{"compound": "Ca₂ZnGe (calcium zinc germanide)", "space_group": "Fm3̄m", "method": "AM05", "frequency of the lowest Γ-point optical mode (negative values denote imaginary frequencies) [cm^-1]": 95.41}
{"compound": "AuLiS (gold lithium sulfide)", "space_group": "Cmcm", "method": "PET-OMAD-S (machine-learned potential)", "frequency of the lowest Γ-point optical mode (negative values denote imaginary frequencies) [cm^-1]": 40.64}